First-principles data

Q: What does r²SCAN on HSE06 geometries give for a Ni dopant on a Zr site in monoclinic ZrO2 (space group P2_1/c, #14) (charge +2, spin 1, about C1 symmetry, nucleus: Ni with 6 O at 1.84 to 2.00 Å, part of the defect, 1.92 Å from the atom with the most spin) (remark: transition-metal guests' couplings missed their lab check; a lower, rearranged state exists; the orbital term is left out, and may be large)?
A: The axial ⁶¹Ni hyperfine coupling b (A∥ = a + 2b) is 1.36 MHz.

Q: What does DFT-HSE06 give for a Ni dopant on a Si site in zinc-blende Si0.5Ge0.5 (space group F-43m, #216) (an ordered alloy, charge -2, spin 1, about C3v symmetry, nucleus: Ni with 4 Ge at 2.33 Å, part of the defect and with the most spin) (remark: transition-metal guests' couplings missed their lab check; the orbital term is left out, and may be large)?
A: The axial ⁶¹Ni hyperfine coupling b (A∥ = a + 2b) is 12.9 MHz.